Simulation summary

LAK + Boltzmann transport with a constant mean free path predicts that HfCo2Si2 (space group I4/mmm) (r2SCAN structure) (remark: the same calculation in r2SCAN missed its lab check; a component's sign depends on the scattering that is assumed) has an ordinary Hall effect (OHE) coefficient in a weak a-axis magnetic field at 295 K (negative for electrons) of 0.349 ×10⁻¹⁰ m³/C, an initial slope dρ_H/dB of the ordinary Hall resistivity at 295 K for B ∥ c (negative if electron-like) of -0.071 ×10⁻¹⁰ m³/C and an ordinary Hall coefficient R_0 in the weak-field limit at 295 K, averaged over directions (negative for electron-like carriers) of 0.209 ×10⁻¹⁰ m³/C.
HSE06 + Boltzmann transport with a constant relaxation time gives HfCuGa intermetallic (space group P63/mmc, hexagonal) (r2SCAN-optimized geometry) (remark: the same calculation in r2SCAN missed its lab check on Hall coefficients for a constant mean free path; the lattice has imaginary phonons at 295 K in one or more functionals) an ordinary Hall effect (OHE) coefficient in a weak a-axis magnetic field at 295 K (negative for electrons) of -0.164 ×10⁻¹⁰ m³/C, an initial slope dρ_H/dB of the ordinary Hall resistivity at 295 K for B ∥ c (negative if electron-like) of 5.17 ×10⁻¹⁰ m³/C and an ordinary Hall coefficient R_0 in the weak-field limit at 295 K, averaged over directions (negative for electron-like carriers) of 1.61 ×10⁻¹⁰ m³/C.
HSE06 + Boltzmann transport with a constant mean free path predicts that PbTaS2 (lead tantalum sulfide) (space group P63/mmc, hexagonal) (r2SCAN-optimized geometry) (remark: the same calculation in r2SCAN missed its lab check; may not be converged; so anisotropic that a polycrystal's value can lie far from the mean) has an ordinary Hall effect (OHE) coefficient in a weak a-axis magnetic field at 295 K (negative for electrons) of 10.6 ×10⁻¹⁰ m³/C, an initial slope dρ_H/dB of the ordinary Hall resistivity at 295 K for B ∥ c (negative if electron-like) of 6.21 ×10⁻¹⁰ m³/C and an ordinary Hall coefficient R_0 in the weak-field limit at 295 K, averaged over directions (negative for electron-like carriers) of 9.14 ×10⁻¹⁰ m³/C.
HSE06 + Boltzmann transport with a constant mean free path predicts that ScPdSn intermetallic (space group P-62c, hexagonal) (r2SCAN-optimized geometry) (remark: the same calculation in r2SCAN missed its lab check; a component's sign depends on the scattering that is assumed; so anisotropic that a polycrystal's value can lie far from the mean) has an ordinary Hall effect (OHE) coefficient in a weak a-axis magnetic field at 295 K (negative for electrons) of -0.895 ×10⁻¹⁰ m³/C, an initial slope dρ_H/dB of the ordinary Hall resistivity at 295 K for B ∥ c (negative if electron-like) of -1.47 ×10⁻¹⁰ m³/C and an ordinary Hall coefficient R_0 in the weak-field limit at 295 K, averaged over directions (negative for electron-like carriers) of -1.09 ×10⁻¹⁰ m³/C.
r²SCAN + Boltzmann transport with a constant mean free path gives NiBi3 (space group Pnma) (r2SCAN structure, axes b < a < c) (remark: this method missed its lab check; without dispersion, so weakly bound layers or chains may lie too far apart; a component's sign depends on the scattering that is assumed; so anisotropic that a polycrystal's value can lie far from the mean) an ordinary Hall effect (OHE) coefficient in a weak a-axis magnetic field at 295 K (negative for electrons) of 2.74 ×10⁻¹⁰ m³/C, an ordinary Hall coefficient R_0 at 295 K in a weak field parallel to b (negative for electron-like carriers) of 5.36 ×10⁻¹⁰ m³/C, an initial slope dρ_H/dB of the ordinary Hall resistivity at 295 K for B ∥ c (negative if electron-like) of 4.31 ×10⁻¹⁰ m³/C and an ordinary Hall coefficient R_0 in the weak-field limit at 295 K, averaged over directions (negative for electron-like carriers) of 4.13 ×10⁻¹⁰ m³/C.
HSE06 + Boltzmann transport with a constant relaxation time gives LuAl intermetallic (space group Pbcm, orthorhombic) (r²SCAN geometry, c < a < b setting) (remark: the same calculation in r2SCAN missed its lab check on Hall coefficients for a constant mean free path; the mean Hall coefficient's sign depends on the scattering that is assumed) an ordinary Hall effect (OHE) coefficient in a weak a-axis magnetic field at 295 K (negative for electrons) of 3.57 ×10⁻¹⁰ m³/C, an ordinary Hall coefficient R_0 at 295 K in a weak field parallel to b (negative for electron-like carriers) of -0.431 ×10⁻¹⁰ m³/C, an initial slope dρ_H/dB of the ordinary Hall resistivity at 295 K for B ∥ c (negative if electron-like) of 0.559 ×10⁻¹⁰ m³/C and an ordinary Hall coefficient R_0 in the weak-field limit at 295 K, averaged over directions (negative for electron-like carriers) of 1.23 ×10⁻¹⁰ m³/C.
HSE06 + Boltzmann transport with a constant relaxation time gives NaTl (sodium thallide) (space group P63/mmc, hexagonal) (r2SCAN-optimized geometry) (remark: the same calculation in r2SCAN missed its lab check on Hall coefficients for a constant mean free path; so anisotropic that a polycrystal's value can lie far from the mean) an ordinary Hall effect (OHE) coefficient in a weak a-axis magnetic field at 295 K (negative for electrons) of -77.3 ×10⁻¹⁰ m³/C, an initial slope dρ_H/dB of the ordinary Hall resistivity at 295 K for B ∥ c (negative if electron-like) of -19.7 ×10⁻¹⁰ m³/C and an ordinary Hall coefficient R_0 in the weak-field limit at 295 K, averaged over directions (negative for electron-like carriers) of -58.1 ×10⁻¹⁰ m³/C.
LAK + Boltzmann transport with a constant mean free path gives NiSb3 (nickel antimonide) (space group Im-3, cubic) (r2SCAN-optimized geometry) (remark: the same calculation in r2SCAN missed its lab check) a low-field Hall coefficient R_0 at T = 295 K of -7.33 ×10⁻¹⁰ m³/C.
r²SCAN + Boltzmann transport with electron-phonon scattering predicts that Pd5InP (palladium indium phosphide) (space group P4/mmm, tetragonal) (remark: this method missed its lab check on Hall coefficients for a constant mean free path) has an ordinary Hall effect (OHE) coefficient in a weak a-axis magnetic field at 295 K (negative for electrons) of 2.07 ×10⁻¹⁰ m³/C, an initial slope dρ_H/dB of the ordinary Hall resistivity at 295 K for B ∥ c (negative if electron-like) of 6.96 ×10⁻¹⁰ m³/C, an ordinary Hall coefficient R_0 in the weak-field limit at 295 K, averaged over directions (negative for electron-like carriers) of 3.70 ×10⁻¹⁰ m³/C and a Hall mobility μ_H limited by electron-phonon scattering (T = 295 K, from orientationally averaged quantities) of 29 cm2/V·s.
LAK + Boltzmann transport with a constant relaxation time gives La2C2Cl (space group C2/c, monoclinic) (crystal structure from r²SCAN, cell edges b, c, a in order of increasing length) (remark: the same calculation in r2SCAN missed its lab check on Hall coefficients for a constant mean free path; the mean Hall coefficient's sign depends on the scattering that is assumed; so anisotropic that a polycrystal's value can lie far from the mean; numerically unsure, as it hardly conducts in one direction) an ordinary Hall coefficient R_0 in the weak-field limit at 295 K, averaged over directions (negative for electron-like carriers) of -7.60 ×10⁻¹⁰ m³/C.
PBEsol + Boltzmann transport with a constant mean free path gives WCoB (tungsten cobalt boride) (space group Pnma, orthorhombic) (r2SCAN-relaxed structure, b < a < c) (remark: the same calculation in r2SCAN missed its lab check) an ordinary Hall effect (OHE) coefficient in a weak a-axis magnetic field at 295 K (negative for electrons) of 6.30 ×10⁻¹⁰ m³/C, an ordinary Hall coefficient R_0 at 295 K in a weak field parallel to b (negative for electron-like carriers) of 6.37 ×10⁻¹⁰ m³/C, an initial slope dρ_H/dB of the ordinary Hall resistivity at 295 K for B ∥ c (negative if electron-like) of -7.64 ×10⁻¹⁰ m³/C and an ordinary Hall coefficient R_0 in the weak-field limit at 295 K, averaged over directions (negative for electron-like carriers) of 1.68 ×10⁻¹⁰ m³/C.
HSE06 + Boltzmann transport with a constant mean free path gives Pd5SnSi (palladium tin silicide) (space group P4/mmm, tetragonal) (r2SCAN-optimized geometry) (remark: the same calculation in r2SCAN missed its lab check) an ordinary Hall effect (OHE) coefficient in a weak a-axis magnetic field at 295 K (negative for electrons) of 4.56 ×10⁻¹⁰ m³/C, an initial slope dρ_H/dB of the ordinary Hall resistivity at 295 K for B ∥ c (negative if electron-like) of 3.13 ×10⁻¹⁰ m³/C and an ordinary Hall coefficient R_0 in the weak-field limit at 295 K, averaged over directions (negative for electron-like carriers) of 4.09 ×10⁻¹⁰ m³/C.
HSE06 + Boltzmann transport with a constant mean free path predicts that La2InSi2 (lanthanum indium silicide) (space group Pbam, orthorhombic) (r²SCAN geometry, c < a < b setting) (remark: the same calculation in r2SCAN missed its lab check; a component's sign depends on the scattering that is assumed; so anisotropic that a polycrystal's value can lie far from the mean) has an ordinary Hall effect (OHE) coefficient in a weak a-axis magnetic field at 295 K (negative for electrons) of 1.36 ×10⁻¹⁰ m³/C, an ordinary Hall coefficient R_0 at 295 K in a weak field parallel to b (negative for electron-like carriers) of 3.84 ×10⁻¹⁰ m³/C, an initial slope dρ_H/dB of the ordinary Hall resistivity at 295 K for B ∥ c (negative if electron-like) of 27.7 ×10⁻¹⁰ m³/C and an ordinary Hall coefficient R_0 in the weak-field limit at 295 K, averaged over directions (negative for electron-like carriers) of 11.0 ×10⁻¹⁰ m³/C.
PBEsol + Boltzmann transport with a constant relaxation time gives δ-tantalum mononitride (r2SCAN-optimized geometry) (remark: the same calculation in r2SCAN missed its lab check on Hall coefficients for a constant mean free path; the lattice has imaginary phonons at 295 K in one or more functionals) a low-field Hall coefficient R_0 at T = 295 K of -0.557 ×10⁻¹⁰ m³/C.
r²SCAN + spin-orbit coupling + Boltzmann transport with a constant mean free path gives YCd3 intermetallic (space group Fm-3m, cubic) (r2SCAN-optimized geometry) (remark: the same calculation in r2SCAN missed its lab check) a low-field Hall coefficient R_0 at T = 295 K of -4.29 ×10⁻¹⁰ m³/C.
PBEsol + Boltzmann transport with electron-phonon scattering gives BaPb (space group Cmcm) (axes c < a < b) (remark: the same calculation in r2SCAN missed its lab check on Hall coefficients for a constant mean free path; so anisotropic that a polycrystal's value can lie far from the mean) an ordinary Hall effect (OHE) coefficient in a weak a-axis magnetic field at 295 K (negative for electrons) of -21.5 ×10⁻¹⁰ m³/C, an ordinary Hall coefficient R_0 at 295 K in a weak field parallel to b (negative for electron-like carriers) of -6.90 ×10⁻¹⁰ m³/C, an initial slope dρ_H/dB of the ordinary Hall resistivity at 295 K for B ∥ c (negative if electron-like) of -28.7 ×10⁻¹⁰ m³/C, an ordinary Hall coefficient R_0 in the weak-field limit at 295 K, averaged over directions (negative for electron-like carriers) of -19.0 ×10⁻¹⁰ m³/C and a Hall mobility μ_H limited by electron-phonon scattering (T = 295 K, from orientationally averaged quantities) of 37 cm2/V·s.
HSE06 + Boltzmann transport with a constant relaxation time predicts that LiPd2Sn intermetallic (space group Fm-3m, cubic) (r2SCAN-optimized geometry) (remark: the same calculation in r2SCAN missed its lab check on Hall coefficients for a constant mean free path; the lattice has imaginary phonons at 295 K in one or more functionals) has a low-field Hall coefficient R_0 at T = 295 K of 0.220 ×10⁻¹⁰ m³/C.
r²SCAN + spin-orbit coupling + Boltzmann transport with a constant relaxation time predicts that KNb4O5F (space group P4/mmm, tetragonal) (r2SCAN-optimized geometry) (remark: the same calculation in r2SCAN missed its lab check on Hall coefficients for a constant mean free path; a component's sign depends on the scattering that is assumed; so anisotropic that a polycrystal's value can lie far from the mean) has an ordinary Hall effect (OHE) coefficient in a weak a-axis magnetic field at 295 K (negative for electrons) of -8.90 ×10⁻¹⁰ m³/C, an initial slope dρ_H/dB of the ordinary Hall resistivity at 295 K for B ∥ c (negative if electron-like) of 4.49 ×10⁻¹⁰ m³/C and an ordinary Hall coefficient R_0 in the weak-field limit at 295 K, averaged over directions (negative for electron-like carriers) of -4.44 ×10⁻¹⁰ m³/C.
r²SCAN + spin-orbit coupling + Boltzmann transport with a constant relaxation time gives CaBe2Ge2 (calcium beryllium germanide) (space group P4/nmm, tetragonal) (r2SCAN-optimized geometry) (remark: the same calculation in r2SCAN missed its lab check on Hall coefficients for a constant mean free path; so anisotropic that a polycrystal's value can lie far from the mean) an ordinary Hall effect (OHE) coefficient in a weak a-axis magnetic field at 295 K (negative for electrons) of 4.38 ×10⁻¹⁰ m³/C, an initial slope dρ_H/dB of the ordinary Hall resistivity at 295 K for B ∥ c (negative if electron-like) of 1.14 ×10⁻¹⁰ m³/C and an ordinary Hall coefficient R_0 in the weak-field limit at 295 K, averaged over directions (negative for electron-like carriers) of 3.30 ×10⁻¹⁰ m³/C.
LAK + Boltzmann transport with a constant relaxation time predicts that Mg4Rh7As6 (magnesium rhodium arsenide) (space group Im-3m, cubic) (r2SCAN-optimized geometry) (remark: the same calculation in r2SCAN missed its lab check on Hall coefficients for a constant mean free path) has a low-field Hall coefficient R_0 at T = 295 K of 6.78 ×10⁻¹⁰ m³/C.
HSE06 + Boltzmann transport with a constant relaxation time predicts that Zr2CuGe4 (space group Cmcm) (r2SCAN structure, axes c < a < b) (remark: the same calculation in r2SCAN missed its lab check on Hall coefficients for a constant mean free path; so anisotropic that a polycrystal's value can lie far from the mean) has an ordinary Hall effect (OHE) coefficient in a weak a-axis magnetic field at 295 K (negative for electrons) of 10.0 ×10⁻¹⁰ m³/C, an ordinary Hall coefficient R_0 at 295 K in a weak field parallel to b (negative for electron-like carriers) of 1.33 ×10⁻¹⁰ m³/C, an initial slope dρ_H/dB of the ordinary Hall resistivity at 295 K for B ∥ c (negative if electron-like) of 10.1 ×10⁻¹⁰ m³/C and an ordinary Hall coefficient R_0 in the weak-field limit at 295 K, averaged over directions (negative for electron-like carriers) of 7.16 ×10⁻¹⁰ m³/C.
LAK + Boltzmann transport with a constant mean free path predicts that hexagonal BaTiS3 (space group P63/mmc) (r2SCAN structure) (remark: the same calculation in r2SCAN missed its lab check; its Fermi surface is small, so slight doping could change this greatly; it has a gap, or nearly one, in some functional, so may be no metal; a component's sign depends on the scattering that is assumed; may not be converged) has an ordinary Hall effect (OHE) coefficient in a weak a-axis magnetic field at 295 K (negative for electrons) of -388 ×10⁻¹⁰ m³/C, an initial slope dρ_H/dB of the ordinary Hall resistivity at 295 K for B ∥ c (negative if electron-like) of -7.85 ×10⁻¹⁰ m³/C and an ordinary Hall coefficient R_0 in the weak-field limit at 295 K, averaged over directions (negative for electron-like carriers) of -261 ×10⁻¹⁰ m³/C.
HSE06 + Boltzmann transport with a constant relaxation time predicts that Ca2Pd2Cd intermetallic (space group Immm, orthorhombic) (structure optimized with r2SCAN, axes chosen so that c > b > a) (remark: the same calculation in r2SCAN missed its lab check on Hall coefficients for a constant mean free path) has an ordinary Hall effect (OHE) coefficient in a weak a-axis magnetic field at 295 K (negative for electrons) of -1.53 ×10⁻¹⁰ m³/C, an ordinary Hall coefficient R_0 at 295 K in a weak field parallel to b (negative for electron-like carriers) of -1.21 ×10⁻¹⁰ m³/C, an initial slope dρ_H/dB of the ordinary Hall resistivity at 295 K for B ∥ c (negative if electron-like) of -1.70 ×10⁻¹⁰ m³/C and an ordinary Hall coefficient R_0 in the weak-field limit at 295 K, averaged over directions (negative for electron-like carriers) of -1.48 ×10⁻¹⁰ m³/C.
LAK + Boltzmann transport with a constant mean free path predicts that La3B2N4 (space group Immm) (r2SCAN structure, axes a < b < c) (remark: the same calculation in r2SCAN missed its lab check; a component's sign depends on the scattering that is assumed; so anisotropic that a polycrystal's value can lie far from the mean) has an ordinary Hall effect (OHE) coefficient in a weak a-axis magnetic field at 295 K (negative for electrons) of -24.0 ×10⁻¹⁰ m³/C, an ordinary Hall coefficient R_0 at 295 K in a weak field parallel to b (negative for electron-like carriers) of 7.47 ×10⁻¹⁰ m³/C, an initial slope dρ_H/dB of the ordinary Hall resistivity at 295 K for B ∥ c (negative if electron-like) of 4.07 ×10⁻¹⁰ m³/C and an ordinary Hall coefficient R_0 in the weak-field limit at 295 K, averaged over directions (negative for electron-like carriers) of -4.15 ×10⁻¹⁰ m³/C.